* monoclinic HfO<sub>2</sub> [P2<sub>1</sub>/c], fluorine-hydrogen pair (F<sub>O</sub>–H<sub>i</sub>), charge -2, on the O site with 4 Hf at 2.14 to 2.25 Å, atom: O with 4 Hf at 2.10 to 2.33 Å and 1 F at 2.47 Å, 2.2 Å from the defect: r2SCAN Bader charge of O (ground state) -1.33 e, change in the Bader charge of O (from the perfect crystal) 0.02 e